Compound  Space group  System  Theory  Remark  Result
RuH2(PF3)4* on RuAl(100) (Al-terminated) with 13.6 H per nm² pre-adsorbed  -  1.61 nm² cell  optB88-vdW//rev-vdW-DF2  the same calculation in rev-vdW-DF2 missed its lab check on clean surfaces; an adsorbed state may be short-lived; it may split as it lands  adsorbate binding energy (negative = attractive) -1.78 eV
aqueous reaction of water with the SiGe model cluster SiF3-Ge(SiH3)3 that breaks the Si–Ge bond  -  3 further explicit waters, in pure water, associative path  PBE0-D3(BJ)/SMD//B3LYP-D4  this method missed its lab check; ωB97M-V's barriers for Ge and SiGe are far above those from measured etch rates  Δ‡G at 25 °C (greatest increase from the reactants or any preceding local minimum) 56.4 kJ/mol; log10 of the pseudo-first-order Eyring rate constant per bond in s⁻¹ at 25 °C in pure water 2.9
4H-carborundum  -  Au substituting for Si (Au_{Si}), 4H polytype, charge +1, spin 1, on the hexagonal site of Si, about Cs symmetry, nucleus: Si with 4 C at 1.86 to 1.89 Å, 3.78 Å from the atom with the most spin, mean of 2 alike  PBEsol on HSE06 geometries  the ground state is unsure  Voronoi atomic spin population ρ 0.015 electrons
c-C(CH2)CHCHCHCH/Rh(100)  -  -  r2SCAN+rVV10//rev-vdW-DF2  the same calculation in rev-vdW-DF2 missed its lab check  adsorbate binding energy (negative = attractive) -4.57 eV; formation energy referenced to gas-phase CH4 and H2 4.26 eV
Ga-Zn-O in the amorphous phase (Ga:Zn at. ratio 2:1)  -  H atom (neighbours Ga at 1.65 Å (which has 3 O), Zn at 1.84 Å (3 O); nearest O at 2.59 and 2.71 Å) at an O vacancy holding one H (charge +1; as H on metal; the missing O was bonded to 2 Ga and 1 Zn; nearest metals Zn at 1.9 Å, Ga at 2.0 Å, Ga at 2.5 Å, Ga at 3.1 Å and Ga at 3.2 Å)  LAK on r2SCAN geometries  such values missed their lab check, which had only other elements; a learned potential made the glass  NQCC C_Q for ²H 0.064 MHz; EFG tensor asymmetry 0.30
amorphous Ga-Zn oxide (Ga:Zn = 5:1)  -  O atom (neighbours Ga at 1.85 Å (which has 5 O), Ga at 1.90 Å (3 O), Zn at 1.97 Å (5 O); 3.24 Å from the defect) at an O vacancy (charge 0; the missing O was bonded to 3 Ga; nearest metals Ga at 1.5 Å, Ga at 1.7 Å, Ga at 2.9 Å, Ga at 3.0 Å and Zn at 3.5 Å), 1 eV broadening, energy scale calibrated to ZnO's measured peak  r2SCAN with a full core hole  not checked against measurements; a learned potential made the glass  O K-edge absorption intensity at the top of peak 1 of 3 (as a cross section) 0.91 Mb; O K-edge XANES peak height (absolute cross section, 2nd of 3 peaks) 1.16 Mb; σ_abs at the 3rd of 3 O K-edge peaks 0.40 Mb
fourth transition state in the aqueous cleavage of the Ta-O bond of TaO(OH)2-OTaO(OH)2 (a cluster model of Ta2O5) by acetic acid  -  3 further explicit waters, etchant at 1 mol/L, a path on which the metal first binds the new group; at this point: Ta-O breaks  ωB97M-V/SMD//B3LYP-D4  -  Ta–O(leaving group) Wiberg bond index 0.05; partial charge on the central Ta from IAO population analysis 1.94 e; partial charge on the leaving oxygen from intrinsic atomic orbital analysis -0.71 e
distorted cubic TaN(100) without adsorbates  -  surface Ta atom (bonded to 5 N, and to Cl of the adsorbate; 0.7 Å below the adsorbate-free surface's top heavy atom; one of 2 alike) beside intact adsorbed TiCl4, coverage 0.65 per nm²  PBEsol ΔSCF on r2SCAN+rVV10 geometries  its lab check passed, but had no case like this; the thin slab distorts; the surface is metastable, as it has a lower form; the slab is probably too thin, so it may be 0.4 eV off; its calibration, in a metal, may not carry over  Ta 4f7/2 core-level binding energy relative to E_F (calibrated against one experimental peak) 23.92 eV
P-doped silica glass (PSG, atomic P/Si = 1/8, Si32P4O74 supercell)  -  reaction P=O + H2 → P(H)-OH of one molecule with one P=O bond, at one 1.45 Å bond picked as typical, with the attacked P bonded to O at 1.45, O at 1.55, O at 1.58 and O at 1.58 Å, and the double bond's O to 1 P  r2SCAN on r2SCAN+rVV10 geometries  barely checked against measurements; the glass is a bond-switching model; probably about 0.2 eV too low, to judge by coupled cluster on molecules  barrier height ΔE‡ relative to the infinitely separated molecule and glass 2.29 eV; reaction barrier measured from the molecule's most stable state beside the bond 2.33 eV
monoclinic hafnium(IV) oxide  -  F–Lu defect pair (F_{O}–Lu_{Hf}), in its lowest form at each charge  HSE06  not checked against measurements  relaxation volume for q = +1, E_F at the VBM 4.8 Å³; relaxation volume for q = +1, E_F at the CBM 4.9 Å³
platinum dialuminide  Fm-3m, No. 225  unsupported 0.49-nm-thick nanosheet with (100) faces, made, 3 atomic layers, both faces Al-terminated, 300 K, current along [011]  PBEsol + non-self-consistent spin-orbit coupling on rescaled r2SCAN geometries  not checked against measurements  ballistic conductance per unit width at E − E_F = -0.2 eV 4.42 G₀/nm; ballistic conductance per unit width at E − E_F = -0.1 eV 4.51 G₀/nm; ballistic conductance per unit width at E − E_F = +0.1 eV 4.38 G₀/nm; ballistic conductance per unit width at E − E_F = +0.2 eV 4.22 G₀/nm
excess Ru atom in non-crystalline WO3  -  charge +1, Fermi level at mid-gap, mean over cells' lowest sites  PBEsol on r2SCAN geometries  not checked against measurements; a learned potential made the glass; the glass settled further in some cells; charge or spin leaves the guest in some cells  solution energy relative to bulk Ru 0.69 eV; solution energy relative to an isolated Ru atom -7.08 eV
hydroxylated anatase TiO2(001), with 4.7 terminal OH per nm²  -  surface Ti atom (bonded to 5 O, and to N of the adsorbate; 1.5 Å below the adsorbate-free surface's top heavy atom) beside intact adsorbed NEt3, coverage 0.78 per nm²  HSE06 ΔSCF on r2SCAN+rVV10 geometries  the real surface's full reconstruction is left out; at best metastable, as a reacted form is lower; less sure for a transition metal in a compound  binding energy offset of the titanium 2p3/2 photoemission peak from the substrate's own peak -0.22 eV
interstitial H near the interface of Al2O3 on Si(001)  -  0.8 Å into the Si from interface 1, the upper (001) face of Si against Al2O3, bonded to 1 O at charge +1, bonded to 1 Si at charge -1  HSE06  one site in one model; this method missed its lab check  A_iso(29Si) of the atom with the highest spin population, q = 0 -78.7 MHz
bare wurtzite ZnO(10-10)  -  ordered monolayer of the carboxylic acid C19H38O2 (R-COOH → RCOO* + H*, R = octadecyl, H* on a surface anion), 2.98 molecules per nm², 1 per cell  rev-vdW-DF2  this kind of calculation missed its lab check; such tilts were far too large  chain tilt angle from the surface normal 57 °
(001) face of silicon (2×1 structure, rest of the surface covered with H)  -  band of the antisymmetric deformation of SiH3 bonded to Si (2 modes per cell) at the reacting site after the step SiH3Cl(g) → SiH3* + Cl* (at the two atoms of one dimer (bare Si and bare Si)), 2.4 nm² cell  PBEsol  the product may have lower forms  intensity-weighted ⟨ν̃_harm⟩ 885 cm^-1
the reaction N(CH3)2* → CH3NCH2* + H* on Al-terminated D023-ZrAl3(110)  -  -  RPBE//rev-vdW-DF2  not checked against measurements  ΔE_r (each adsorbed species calculated separately) 1.18 eV
cubic scandium sesquioxide  Ia-3, No. 206  In interstitial (In_{i}), in the lowest form on its migration path  HSE06  a rival form or path lies close; not checked against measurements  relaxation volume for q = +3, E_F at the VBM 15.1 Å³; relaxation volume for q = +3, E_F at the CBM 19.0 Å³
breakdown of SiH3SiH2SiH2 already adsorbed on Co/Si-terminated CoSi2(110) into SiH2SiH2* and SiH3*  -  -  harmonic transition-state theory on r2SCAN+rVV10//rev-vdW-DF2  the same calculation in rev-vdW-DF2 missed its lab check on barriers; the barrier may be far too high, as the path may not begin at the reactant's lowest pose; no saddle, as the path falls straight to the products  log10 k_b (s⁻¹ per site, unit coverages) at 300 °C 0.2
wurtzite gallium mononitride  -  As–Be defect pair (As_{N}–Be_{Ga}), charge +1, Cs symmetry, local vibrational mode: the 6th highest of 7, in a phonon gap  r²SCAN  the structure may be metastable in r2SCAN; the structure changed as it relaxed  mode kinetic energy fraction on N at 1.70 Å from the defect Be atom (higher value of 2 such neighbors) 0.22; proportion of the vibrational mode's kinetic energy carried by an N neighbour 1.70 Å away from the Be of the defect (lesser share of 2 such neighbours) 0.20; mode kinetic energy fraction on the defect Be 0.20; fraction of the mode's kinetic energy on one As atom 2.31 Å from the defect Be atom 0.05; fraction of the mode's kinetic energy on one N atom 1.71 Å from the defect Be atom 0.03
TaI5* + H* → TaI4* + HI* on TaSi2(10-12) (Si termination, precovered with 13.8 H per nm²)  -  1.53 nm² cell  harmonic transition-state theory on rev-vdW-DF2  this method missed its lab check on clean surfaces' barriers; the surface itself rearranges; the layer rearranges into a higher form than its reference, and a lower one may exist; only an estimate, as no saddle converged; may be too fast, as any rise to the separated fragments isn't counted  log10 of the forward rate constant in s⁻¹ at 200 °C, per site at unit coverages -6.8; log10 of the forward rate constant in s⁻¹ at 300 °C, per site at unit coverages -3.4; log10 of the forward rate constant in s⁻¹ at 400 °C, per site at unit coverages -1.0
bromine transfer from SiH2Br2* to the Sc/Si-terminated ScSi(010) surface (c < a < b axis convention) to give SiH2Br* and Br*  -  -  harmonic transition-state theory on rev-vdW-DF2  this method missed its lab check on barriers; it probably has a faster way to split; no saddle was found on the path  log10 of the reaction probability per gas-surface collision at 300 °C 0.0
amorphous TiSi2O6  -  one NH3 molecule, at one cell's bottleneck, in a ring of 5 Ti, 7 Si and 12 O atoms, centred 1.95 Å from the nearest atom of the undisturbed glass, closest contact H to O 2.20 Å  r2SCAN on r2SCAN+rVV10 geometries  not checked against measurements; a learned potential made the glass; a lower path may be missing  bottleneck energy of the easiest permeation path through the glass, relative to the permeant in vacuum 0.30 eV; E_TS − E_min for diffusion (TS: highest point of the easiest path through the glass, min: lowest-energy site) 1.30 eV
the product complex of the gas-phase protolysis Sb(N(CH3)2)3 + HI → Sb(N(CH3)2)2I + HN(CH3)2  -  singlet  ωB97X-D3(BJ)  -  r(H–N) for the bond made in the reaction 1.01 angstrom; Mayer bond order for the hydrogen–nitrogen bond established in the course of the reaction 0.96
ZnO, layered hexagonal, buckling suppressed by constraint, Ca dopant on 8.33% of cation sites  -  clamped to the wurtzite phase's (0001) plane at -2% biaxial strain, one quasi-random Zn44Ca4O48 cell  LDA  not checked against measurements  total energy relative to the wurtzite-structure film 320.4 meV per formula unit
wurtzite aluminium nitride  -  Os substituting for Al (Os_{Al}), charge -2, spin 3/2, about C3v symmetry, nucleus: Al with 4 N at 1.87 to 1.90 Å, 5.22 Å from the atom with the most spin, mean of 6 alike  DD-PBE0 on HSE06 geometries  -  ²⁷Al C_Q 2.37 MHz; Voronoi atomic spin population ρ 0.003 electrons
amorphous phase of GeSe  -  reaction Ge-Se + HF → Ge-F + H-Se of one molecule with one Ge-Se bond, at one 2.4 Å bond picked as typical, with the attacked Ge bonded to 2 Se and 2 Ge, and the leaving Se to 2 Ge at an angle of 96° to the bond  r2SCAN on r2SCAN+rVV10 geometries  barely checked against measurements; a learned potential made the glass; probably about 0.2 eV too low, to judge by coupled cluster on molecules; the attacked bond doesn't fully break  barrier height ΔE‡ relative to the infinitely separated molecule and glass 1.19 eV; reaction barrier measured from the molecule's most stable state beside the bond 1.43 eV
dissociation of adsorbed HI into adsorbed H and I on Mo(110) with 2.7 preadsorbed CH2CHCH2 per nm²  -  1.12 nm² cell  RPBE//rev-vdW-DF2  not checked against measurements  ΔE_r (each adsorbed species calculated separately) -2.42 eV
protonolysis reaction PtHF5(g) + H2(g) → PtH2F4(g) + HF(g)  -  -  r2SCAN-D4//ωB97X-D3(BJ)  the same calculation in ωB97M-V missed its lab check on activation energies; DFT didn't confirm the whole path; a species has a lower, rearranged form; strong spin-orbit coupling is left out  enthalpy of the transition state at 298 K relative to the separated reactants for step 2 of 2 on the triplet pathway -67.2 kJ/mol
MgZn7Se8  F-43m, No. 216  Pt substituting for Zn (Pt_{Zn}), an ordered alloy, on the 4b site with 4 Se neighbours at a mean 2.47 Å  HSE06  -  maximum stable charge state 1 e
GaP  F-43m  Si on Ga's site at the P core of the 30° Shockley partial, Burgers vector 1/6⟨112⟩, line along ⟨110⟩, glide plane (111), core structure: glide set, with its core atoms paired along the line, one defect per 15.4 Å of line  r²SCAN  this method missed its lab check in Si; the core shifts or is rebuilt, so it depends on the defects' spacing; includes the potential of a charged line, which depends on the cell  defect–dislocation binding energy at midgap E_F, q = -1 at the core and q = +1 in the bulk, positive for attraction 0.54 eV; binding energy to the dislocation in charge state +1 (positive = attractive) 0.08 eV
bare Cu(111)  -  band of the antisymmetric Ru-C stretch of CH bonded to two C and Ru (2 modes per cell) at the reacting site after the step RuCp2 → Ru(C5H5)* + C5H5*, 0.9 nm² cell  rev-vdW-DF2  such values missed their lab check in r2SCAN+rVV10; the product may have lower forms  intensity-weighted ⟨ν̃_harm⟩ 381 cm^-1